PBE+D3(BJ) predicts that AlGa$_{2}$As$_{2}$Sb (P3m1, #156) (remark: doubtful: it includes the strain energy of another functional's geometry) has a heat of formation of -0.22 eV atom⁻¹.
MS2 gives SiGe$_{2}$N$_{4}$ (Imma, #74) (remark: doubtful: it includes the strain energy of another functional's geometry) a heat of formation of -0.35 eV atom⁻¹.
LAK predicts that intermetallic TiPd$_{2}$Zn (P4/mmm, #123) (remark: doubtful: it includes the strain energy of another functional's geometry) has a heat of formation of -0.43 eV atom⁻¹.
DFT-PBEsol predicts that intermetallic Cu$_{3}$RhCo$_{2}$Al$_{6}$ (Cmmm, #65) has a heat of formation of -0.48 eV atom⁻¹.